{"compound": "tetragonal BaPd2Sb2", "space_group": "I4/mmm, tetragonal", "system": "spin-unpolarized", "method": "DFT-r2SCAN", "shear modulus G [GPa]": 16, "Young's modulus [GPa]": 44}